DFT results

DFT-r2SCAN gives Rb2SnBrI3 (Immm) (remark: without LO-TO splitting) a maximum zone-center phonon frequency (no LO-TO splitting) of 97 cm^-1.